- ZrRhPtAu (Pmmm): r²SCAN Zr 4d electron count per atom (filled states) 2.9, DOS-weighted average of E − EF over occupied Zr 4d states -4.15 eV, Rh 4d electron count per atom (filled states) 8.4, DOS-weighted average of E − EF over occupied Rh 4d states -3.06 eV, Pt 5d electron count per atom (filled states) 9.0, DOS-weighted average of E − EF over occupied Pt 5d states -4.27 eV